First-principles data

Sc2BiSe (space group R-3m), (10-10)-oriented surface, 6.9 Å thick film / HSE06 / computed bandgap: 0.0 eV